Rh_i in amorphous As2Se3, electron chemical potential at midgap
functional: PBEsol on r²SCAN geometries
remark: the same calculation in r2SCAN missed its lab check; a learned potential made the glass; no lower charge was tried; the guest binds to a flaw of the glass in some cells
lowest-energy charge state: -1 e

an extra Ni atom in borosilicate glass with four B to 15 Si, Fermi level at mid-gap
functional: DFT (r2SCAN)
remark: not checked against measurements; the glass is a bond-switching model
lowest-energy charge state: 1 e

one additional W atom in an amorphous borosilicate network with four B atoms per 15 Si atoms, electron chemical potential at midgap
functional: HSE06 on r²SCAN geometries
remark: not checked against measurements; the glass is a bond-switching model; no lower charge was tried
lowest-energy charge state: 0.00 e

ZnTe (F-43m), interstitial Na at the Zn core of the 30° Shockley partial, Burgers vector 1/6⟨112⟩, line along ⟨110⟩, glide plane (111), core structure: glide set, unreconstructed, one defect per 17.3 Å of line
functional: HSE06 on r²SCAN geometries
remark: not checked against measurements
most stable charge state at the dislocation core with the Fermi level at mid-gap: -1 e
thermodynamically stable defect charge state in bulk, midgap Fermi level: 1 e

AlN (P63mc, no. 186), S replacing N at a mixed edge–screw threading dislocation with an a+c Burgers vector, 1/3⟨11-23⟩ dislocation on (1-100), line parallel to [0001], energetically preferred core among those found, defect–defect distance along the line 10.0 Å
functional: HSE06 on r²SCAN geometries
remark: not checked against measurements
most stable charge state at the dislocation core with the Fermi level at mid-gap: 0.00 e
thermodynamically stable defect charge state in bulk, midgap Fermi level: 1 e
(+1/0) transition level above the bulk valence band maximum for the defect at the dislocation core: 2.66 eV
(0/-1) transition level above the bulk valence band maximum for the defect at the dislocation core: 3.22 eV

interstitial Rh atom in a-SiOₓ (x = 1.5), electron chemical potential at midgap
functional: DD-PBE0 on r²SCAN geometries
remark: not checked against measurements; the glass is a bond-switching model; no lower charge was tried
lowest-energy charge state: 1 e

InP (F-43m, no. 216), interstitial copper at the 30° Shockley partial with an indium core, Burgers vector 1/6⟨112⟩, line along ⟨110⟩, glide plane (111), core structure: glide set, with its core atoms paired along the line, one defect per 16.7 Å of line
functional: HSE06 on r²SCAN geometries
remark: not checked against measurements
most stable charge state at the dislocation core with the Fermi level 65% of the way up the gap: 1 e
stable q (bulk site, EF 65% of the way from VBM to CBM): 1 e

Mn_i in amorphous HfO2, electron chemical potential at midgap
functional: DD-PBE0 on r²SCAN geometries
remark: not checked against measurements; a learned potential made the glass
lowest-energy charge state: 2 e

Y_i in amorphous ZrO2, electron chemical potential at midgap
functional: HSE06 on r²SCAN geometries
remark: not checked against measurements; a learned potential made the glass
lowest-energy charge state: 3 e

Nb_i in amorphous Si3N4, electron chemical potential at midgap
functional: r²SCAN+rVV10 on r²SCAN geometries
remark: not checked against measurements; a learned potential made the glass; the guest binds to a flaw of the glass in some cells
lowest-energy charge state: 1 e

SiC (P63mc, no. 186), C interstitial at the C-core 90° basal Shockley partial dislocation, 4H polytype, Burgers vector 1/3⟨1-100⟩, line along ⟨11-20⟩, glide plane (0001), core structure: glide set, with the single-period reconstruction, one defect per 12.3 Å of line
functional: HSE06 on r²SCAN geometries
remark: not checked against measurements
most stable charge state at the dislocation core with the Fermi level at mid-gap: 0.00 e
thermodynamically stable defect charge state in bulk, midgap Fermi level: 0.00 e
(+2/+1) transition level above the bulk valence band maximum for the defect at the dislocation core: 0.85 eV
(+1/0) transition level above the bulk valence band maximum for the defect at the dislocation core: 0.86 eV
(0/-1) transition level above the bulk valence band maximum for the defect at the dislocation core: 2.25 eV
(+2/+1) transition level above the bulk valence band maximum for the defect in bulk material: 0.99 eV

an extra Ir atom in amorphous Al2SiO5, Fermi level at mid-gap
functional: HSE06 on r²SCAN geometries
remark: not checked against measurements; a learned potential made the glass
lowest-energy charge state: 1 e